Computed values

interstitial hydrogen near the interface between amorphous SiO2 and monolayer MoS2, site 0.4 Å deep in the MoS2 monolayer from interface 1, bound to 1 O (charge +1) or to 1 H (charge -1) by TASK (remark: one site in one model; shallow levels aren't counted; includes a wider rearrangement of the stack; the defect moves or rebonds away from this site; its depth differs with its charge) -> charge state of lowest formation energy for E_F at the MoS2 monolayer VBM 1 e, energetically favored charge state for a Fermi energy at the bottom of the conduction band of single-layer MoS2 -1 e